DFT results

crystal; symmetry; method; result
CdSr2O3; #139; AM05; "elastic stiffness constant C33 177.3 GPa; elastic stiffness constant C44 51.15 GPa; Poisson's ratio νH in the Hill approximation 0.261; polycrystalline longitudinal sound velocity 5.290 km/s; aggregate shear-wave velocity VS 3.009 km/s; Debye temperature ΘD from the average sound velocity 397.3 K"
Ni2Al3; I4/mmm; TPSS; DOS within ~0.4 eV of EF 0.271 states/eV per atom